Computed values

formula & symmetry & functional & remark & ΔH_mix relative to Li₂AgF₅ (Cmcm) and Li₂AuF₅ (Cmcm) [meV per atom] \\
\hline
AuAgLi₄F₁₀ & Amm2, orthorhombic & PBE & doubtful: the cell and its end members may not have kept one structure & 1.001 \\